formula; system; functional; remark; result
Si(111) capped by a monolayer of H, one on each topmost Si; etch step (*Si)Si(OH)3 + H2O(g) → *SiH + Si(OH)4(g) (H2O breaking the last Si-Si back bond), 1.15 nm² cell; RPBE//r²SCAN+rVV10; "not checked against measurements; the reference surface relaxed to a lower form"; "adsorption energy of the reactant in the initial state, negative when bound -0.19 eV; ΔE (separated reactants → separated products) -1.04 eV; reaction energy to the adsorbed products, referenced to the separated reactants, excluding desorption -0.89 eV; energy of the desorbed gaseous product relative to its adsorbed state -0.15 eV"
hydroxylated α-cristobalite SiO₂(101) with 4.9 single silanols per nm²; "reaction O-HfCl3* + OH → O-HfCl2(OH)* + Cl (ligand's substitution by a radical; following O-H* + HfCl4 → O-HfCl3* + HCl; the grafted Hf is bonded to one O and one OH of the surface), 1.63 nm² cell"; r²SCAN+rVV10; "not checked against measurements; an electron probably moves on adsorption; the surface has already gained unpaired spins"; ΔE_ads before reaction (negative if bound) -1.40 eV